Computed values

According to r²SCAN, La3Ni2Zn9 (space group Immm, #71) has a product of resistivity and electron mean free path along the least favourable axis of 26.2 ×10⁻¹⁶ Ω m².
At the r²SCAN level, SrPd2Ga3 (space group Cmcm) shows an avg. Bader charge (Sr) of 1.37 e, an avg. Bader charge (Pd) of -0.78 e and an avg. Bader charge (Ga) of 0.06 e.